Computed values

Task: estimate the transition-state theory on ωB97M-V//r2SCAN+rVV10 result for the reaction B-O-H* + HfCl4 → B-O-HfCl3* + HCl (next cycle's ligand exchange; following O-H* + BCl3 → O-BCl2* + HCl and then O-BCl2* + H2O → O-BCl(OH)* + HCl and then O-BCl(OH)* + H2O → O-B(OH)2* + HCl; the grafted B is bonded to one O of the surface) on alpha-cristobalite SiO2 (101) surface, single silanol coverage 4.9 /nm² (1.63 nm² cell) (remark: r2SCAN+rVV10 missed its lab check on barriers; the products lie above the transition state).
Answer: log10 of the rate of crossing the barrier in s⁻¹ (from the gas at 1 Torr, per free site, 400 °C) 4.1, log10 of the rate constant of crossing the barrier in s⁻¹ (from the adsorbed state, 100 °C) 3.6, log10 of the rate constant of crossing the barrier in s⁻¹ (from the adsorbed state, 200 °C) 5.6, log10 of the rate constant of crossing the barrier in s⁻¹ (from the adsorbed state, 300 °C) 6.9 and log10 of the rate constant of crossing the barrier in s⁻¹ (from the adsorbed state, 400 °C) 7.8